GaAl2AsSb2 (P3m1, No. 156) by GGA-PBE => V/N 28 Å³ per atom